We ran DFT-PBEsol on Hf1 Ru3 Ta1 Ti1 (space group P3m1) (in the TiTaNbRu3 lattice) and found that its resistivity times mean free path, ρλ (along c) is 11.80 10⁻¹⁶ Ω m².
When Mg3AuCu2 (space group P-3m1) is calculated with DFT-r2SCAN, the resistivity times mean free path, ρλ (along c) is 9.157 10⁻¹⁶ Ω m².
When LaCdGa2Al (space group I-4m2) is calculated with DFT-r2SCAN, the resistivity times mean free path, ρλ (along c) is 19.30 10⁻¹⁶ Ω m².
We ran DFT-PBEsol on Ba2 Mg3 Zn1 (space group R-3m) and found that its resistivity times mean free path, ρλ (along c) is 12.34 10⁻¹⁶ Ω m².
When Au3 Y2 Zn1 (space group R-3m) is calculated with DFT-r2SCAN, the resistivity times mean free path, ρλ (along c) is 10.85 10⁻¹⁶ Ω m².
We ran DFT-r2SCAN on ScIn2Al (space group P4/mmm) and found that its resistivity times mean free path, ρλ (along c) is 13.81 10⁻¹⁶ Ω m².
We ran DFT-r2SCAN on In2 N1 Zr2 (space group R-3m) and found that its resistivity times mean free path, ρλ (along c) is 18.93 10⁻¹⁶ Ω m².
We ran r2SCAN+rVV10 on Pt1 Rh1 W1 (space group I4mm) and found that its resistivity times mean free path, ρλ (along c) is 19.04 10⁻¹⁶ Ω m².
We ran DFT-r2SCAN on Ba1 Cu1 Sr1 Zn1 (space group R3m) (in the BaSrPtZn lattice) and found that its resistivity times mean free path, ρλ (along c) is 22.44 10⁻¹⁶ Ω m².
We ran DFT-PBEsol on ScCu2Si2 (space group I4/mmm) and found that its resistivity times mean free path, ρλ (along c) is 17.82 10⁻¹⁶ Ω m².
When Sc3ZrAs2 (space group P-4m2) (on the lattice of Sc3ZrSb2) is calculated with DFT-r2SCAN, the resistivity times mean free path, ρλ (along c) is 58.01 10⁻¹⁶ Ω m².
We ran DFT-r2SCAN on Ge1 Lu1 Zr1 (space group P4/nmm) (in the ScZrGe lattice) and found that its resistivity times mean free path, ρλ (along c) is 31.96 10⁻¹⁶ Ω m².
We ran DFT-r2SCAN on La1 Zn4 (space group I4/mmm) and found that its resistivity times mean free path, ρλ (along c) is 12.57 10⁻¹⁶ Ω m².
When TaW4Ru (space group P-3m1) is calculated with DFT-r2SCAN, the resistivity times mean free path, ρλ (along c) is 7.925 10⁻¹⁶ Ω m².
When CuAl5 (space group P-3m1) (on the lattice of AgAl5) is calculated with DFT-r2SCAN, the resistivity times mean free path, ρλ (along c) is 8.559 10⁻¹⁶ Ω m².
When Ag1 Zn1 Zr1 (space group P-6m2) is calculated with DFT-PBEsol, the resistivity times mean free path, ρλ (along c) is 5.857 10⁻¹⁶ Ω m².
We ran DFT-r2SCAN on Ca1 Cu2 Ge1 Ti1 (space group I-4m2) and found that its resistivity times mean free path, ρλ (along c) is 81.75 10⁻¹⁶ Ω m².
We ran DFT-r2SCAN on Pd1 Sr2 (space group I4/mcm) and found that its resistivity times mean free path, ρλ (along c) is 26.35 10⁻¹⁶ Ω m².
We ran DFT-PBEsol on Cu1 La1 P1 (space group P63/mmc) and found that its resistivity times mean free path, ρλ (along c) is 21.24 10⁻¹⁶ Ω m², its Poisson's ratio (Hill average) is 0.238, its longitudinal speed of sound in a polycrystal is 5.455 km/s, its transverse speed of sound in a polycrystal is 3.200 km/s and its elastic Debye temperature is 393.6 K.
When PdAuAgSn2 (space group P3m1) is calculated with DFT-r2SCAN, the resistivity times mean free path, ρλ (along c) is 21.77 10⁻¹⁶ Ω m².
We ran DFT-r2SCAN on Cu2 Ga1 In3 (space group P-4m2) and found that its resistivity times mean free path, ρλ (along c) is 9.916 10⁻¹⁶ Ω m².
We ran DFT-r2SCAN on Ta3In (space group P4/mmm) and found that its resistivity times mean free path, ρλ (along c) is 25.39 10⁻¹⁶ Ω m².
We ran EV93 on C3 Mo1 Si2 (space group P3m1) and found that its resistivity times mean free path, ρλ (along c) is 130.9 10⁻¹⁶ Ω m².
When N1 P1 Ti2 (space group R3m) is calculated with DFT-r2SCAN, the resistivity times mean free path, ρλ (along c) is 66.58 10⁻¹⁶ Ω m².